Calculated properties

Within PET-OMat-S+D3(BJ) (machine-learned potential), BiSbTe3 in C2/m is found to have a bulk elastic modulus of 36 GPa. Within rVV10, B2NP in Amm2 (at 3 GPa) is found to have a conduction-band effective mass of 0.42 m₀.